Calculated properties

According to PBEsol+D3(BJ), Ba2SiGeN4 (space group I-4) (remark: doubtful: it includes the strain energy of another functional's geometry) has an alloy formation enthalpy from the I-42d parent compounds BaSiN$_{2}$ and BaGeN$_{2}$ of 10.30 meV/atom.